{"formula": "Ca3YFe4Sn12", "sg": "Pm-3n", "case": "double counting: fixed, bands: pbesol, kelvin: 600", "xc": "PBEsol+DMFT at 600 K with a fixed double counting, paramagnetic", "paramagnet's gap by DMFT [eV]": 0.0, "mass enhancement by DMFT": 1.84, "electronic heat capacity coefficient γ by DMFT, per formula unit [mJ/(mol K²)]": 65.8, "paramagnet's largest lasting local moment along one axis by DMFT [μB]": 0.89, "largest instantaneous local moment along one axis by DMFT [μB]": 1.91}
{"formula": "Nb4Mn6ZnGa", "sg": "P-3m1", "case": "double counting: fixed, bands: r2scan, kelvin: 600", "xc": "r²SCAN+DMFT at 600 K with a fixed double counting, paramagnetic", "paramagnet's gap by DMFT [eV]": 0.0, "paramagnet's largest lasting local moment along one axis by DMFT [μB]": 0.98, "largest instantaneous local moment along one axis by DMFT [μB]": 2.25}